Calculated properties

Task: estimate the r2SCANh result for MnCrO4 (P2/c, monoclinic).
Answer: theoretical minimum direct band gap 1.50 eV and D_calc 5.21 g cm⁻³

Q: What does PBE give for ScFe2Rh5 (P4/mmm, tetragonal)?
A: The magnetic moment is 0.00 μ_B/atom.

Task: estimate the HSE06 result for Rb2AgAu (Fm-3m).
Answer: theoretical bandgap 0.00 eV

Task: estimate the r2SCAN result for Lu3Rh4Ge4 (Immm).
Answer: mean atomic volume 17.3 Å3/atom